First-principles data

1. Ga4SeS3 in P3m1, As_S (site 2 of 3), 1 out of 12: r²SCAN+D3(BJ) (remark: doubtful: the moment doesn't fit the electron count, so bands are partly filled on this k-mesh) cell spin magnetic moment 0.889 μ_B, maximum atom-resolved spin moment 0.133 μ_B
2. SiGe2N4 in I-42d, N_i (q = 0), simulation box of 28 atoms: LDA cell spin magnetic moment 1 μ_B, maximum atom-resolved spin moment 0.417 μ_B
3. GaAlPAs in Pmm2, neutral As vacancy, 32-atom cell: PBEsol (remark: doubtful: the moment doesn't fit the electron count, so bands are partly filled on this k-mesh) cell spin magnetic moment 0.701 μ_B, maximum atom-resolved spin moment 0.050 μ_B
4. Li3SbTe4 in P-43m, As_Te, 1 out of 16: PBEsol cell spin magnetic moment 1 μ_B, maximum atom-resolved spin moment 0.240 μ_B
5. scheelite-type KO4I, Cu_i (q = 0), simulation box of 24 atoms: mBJ cell spin magnetic moment 1 μ_B, maximum atom-resolved spin moment 0.739 μ_B
6. scheelite-type LuVO4 in I41/a, neutral H interstitial, 24-atom cell: PBE cell spin magnetic moment 0.999 μ_B, maximum atom-resolved spin moment 0.864 μ_B
7. ZrTiS3Se in P3m1, Sb_Zr, 1 out of 4: LDA (remark: doubtful) cell spin magnetic moment 0.099 μ_B, maximum atom-resolved spin moment 0.012 μ_B
8. Al4TaNb3O16 in Immm, V_Al (q = 0) (site 1 of 2), simulation box of 24 atoms: PBEsol (remark: doubtful: the moment doesn't fit the electron count, so bands are partly filled on this k-mesh) cell spin magnetic moment 2.656 μ_B, maximum atom-resolved spin moment 0.329 μ_B
9. SnGe2N4 in P21/m, Al_Ge (site 2 of 2), 1 out of 8: mBJ cell spin magnetic moment 1 μ_B, maximum atom-resolved spin moment 0.557 μ_B
10. alpha-Si3N4 in P31c, S substituting for N (site 4 of 4), 1 in 16: r²SCAN+rVV10 cell spin magnetic moment 0.973 μ_B, maximum atom-resolved spin moment 0.074 μ_B
11. MgMnO2 in C2/m, Mn_Mg (q = 0), simulation box of 32 atoms: PBEsol cell spin magnetic moment 4.999 μ_B, maximum atom-resolved spin moment 4.361 μ_B
12. SiGe3N4O2 in P1, V_N (q = 0) (site 1 of 4), simulation box of 30 atoms: r2SCAN (remark: doubtful) cell spin magnetic moment 1 μ_B
13. vacancy-ordered double perovskite rubidium hexaiodoplatinate, I_i (q = 0), simulation box of 36 atoms: r2SCAN (remark: doubtful: the moment doesn't fit the electron count, so bands are partly filled on this k-mesh) cell spin magnetic moment 1.404 μ_B, maximum atom-resolved spin moment 0.488 μ_B
14. GeBi2Se2Te2, V_Ge (q = 0) in a sheet, simulation box of 28 atoms: PBE (remark: doubtful) cell spin magnetic moment 0.115 μ_B, maximum atom-resolved spin moment 0.008 μ_B
15. Ge3Si3N8 in Cc, V_N (q = 0) (site 2 of 8), simulation box of 28 atoms: MS2 cell spin magnetic moment 1 μ_B, maximum atom-resolved spin moment 0.209 μ_B
16. HfZrS2Se2 in P3m1, As_S (next to 3 Zr), 1 out of 8: LDA (remark: doubtful) cell spin magnetic moment 0.312 μ_B, maximum atom-resolved spin moment 0.057 μ_B
17. scheelite-type calcium tungstate, V_Ca (q = 0), simulation box of 24 atoms: PBE cell spin magnetic moment 2 μ_B, maximum atom-resolved spin moment 0.114 μ_B
18. manganese titanate-II, Ag_Mn, 1 out of 8: TPSS cell spin magnetic moment 3.999 μ_B, maximum atom-resolved spin moment 4.206 μ_B
19. rock-salt lithium hydride, Pb_Li, 1 out of 27: PBEsol (remark: doubtful) cell spin magnetic moment 0.087 μ_B, maximum atom-resolved spin moment 0.011 μ_B
20. BaSr2Ti3O9 in Cmmm, V_O (q = 0) (site 2 of 4), simulation box of 30 atoms: PBE (remark: doubtful: the moment doesn't fit the electron count, so bands are partly filled on this k-mesh) cell spin magnetic moment 1.188 μ_B, maximum atom-resolved spin moment 0.127 μ_B
21. ZrTiS2Se2 in P3m1, As_Se (next to 3 Ti), 12.5% As doping: LDA (remark: doubtful) cell spin magnetic moment 0.000 μ_B, maximum atom-resolved spin moment 0.000 μ_B
22. manganese phosphorus trisulfide (MnPS3) in C2/m, Mg_Mn, 1 out of 6: LDA cell spin magnetic moment 5 μ_B, maximum atom-resolved spin moment 4.550 μ_B
23. Ge5SiN8 in Pm, V_N (q = 0) (site 1 of 8), simulation box of 28 atoms: PBE (remark: doubtful) cell spin magnetic moment 0.255 μ_B, maximum atom-resolved spin moment 0.021 μ_B
24. MgZn4O5 in I-4, V_Zn (q = 0), simulation box of 30 atoms: PBE cell spin magnetic moment 2 μ_B, maximum atom-resolved spin moment 0.297 μ_B